Calculations on a shorted capacitor of wurtzite Al0.67Sc0.33N (0001) between Pt(111) electrodes (8 cation planes thick, ordered alloy with zigzag chains of the rarer cation, fcc Pt strained to fit the film, single domain, with 1 N added for each outermost cation at its top interface, polarized toward the top interface) with RPBE on r2SCAN+rVV10 geometries (remark: not checked against measurements; includes any change in the interface's reconstruction) yield a ΔE vs. the stoichiometric interface (ref. N2, 0 K, uncorrected) of 1.19 eV per N added.